Simulation summary

- ordered Hf0.5Zr0.5Br3.5Cl0.5 in P1: PET-OMAD-S+D3(BJ) (machine-learned potential) incompressibility 15 GPa